DFT results

r2SCAN+rVV10 gives PbBi2Po2 (P-3m1) a plasmonic quality −ε1/ε2 at 350 nm of 2.15.